Computed values

r²SCAN+rVV10 run on a-HfO2 (6.7 OH/nm²), surface Hf atom (bonded to 6 O, and to Cl of the adsorbate; 1.4 Å below the adsorbate-free surface's top heavy atom) beside intact adsorbed SiMeCl3, coverage 0.84 × 10¹⁴ cm⁻² (remark: one small patch, and a learned potential made the glass; at best metastable, as a reacted form is lower; a bond of the surface opens) finished: shortest bond length Hf-O = 2.01 Å, longest bond length Hf-O = 2.23 Å, bond length Hf-Cl (to the adsorbate) = 2.76 Å